Computed values

Si at the Σ5 (210)[001] symmetric tilt grain boundary in fcc Cu, substituting for Cu, 3.5 solute atoms per nm² / r2SCAN meta-GGA (remark: the solute changed the boundary's structure) / smallest distance between an silicon atom and any copper atom: 2.26 angstrom / QTAIM (Bader) atomic charge of the Si solute: 0.14 e / grain boundary expansion relative to the clean boundary, measured along the boundary normal: 0.01 angstrom